Calculated properties

formula; symmetry; theory; remark; energy of mixing from MoReS2Te2 and WReS2Te2 in the Cm structure [meV/atom]
monoclinic MoRe2S4Te4W; Cm; PET-OMat-S (machine-learned potential); doubtful: it includes the strain energy of another functional's geometry; 2.265